{"compound": "a-HfO2 (6.7 OH/nm²)", "system": "C atom (in C7H11HfN; bonded to 3 H and N; one of 2 alike) of the adsorbed product of the step O-H* + O-Hf(C5H5)(NMe2)2* → (O)2Hf(C5H5)(NMe2)* + HNMe2 (earlier: HfCp(NMe2)3 binds at O-H and loses NMe2 as HNMe2), coverage = 0.84/nm2", "method": "HSE06 ΔSCF on r²SCAN+rVV10 geometries", "remark": "its lab check passed, but had no case like this; one small patch, and a learned potential made the glass; the product may have lower forms", "C 1s binding energy (referenced to the vacuum level of the adsorbate-free surface, calibrated to one measured line) [eV]": 289.82}
{"compound": "hydroxylated α-Al2O3(0001) surface with 15.3 bridging OH groups per nm²", "system": "C atom (in a molecule with no bond to the surface; bonded to N and 2 C; C-N 1.37 Å, C-C 1.40 to 1.41 Å) of intact adsorbed benzotriazole, coverage = 0.73/nm2", "method": "r²SCAN ΔSCF on r²SCAN+rVV10 geometries", "remark": "its lab check passed, but had no case like this", "C 1s binding energy (referenced to the vacuum level of the adsorbate-free surface, calibrated to one measured line) [eV]": 290.05}
{"compound": "(101) surface of α-cristobalite SiO2 bearing 2.4 trimethylsiloxy and 2.4 OH groups per square nanometer", "system": "C atom (in a molecule with no bond to the surface; bonded to 2 H, C and P) of intact adsorbed BuPO3H2, coverage = 0.61/nm2", "method": "PBEsol ΔSCF on r²SCAN+rVV10 geometries", "remark": "its lab check passed, but had no case like this; one of several forms of this termination", "C 1s binding energy (referenced to the vacuum level of the adsorbate-free surface, calibrated to one measured line) [eV]": 289.98}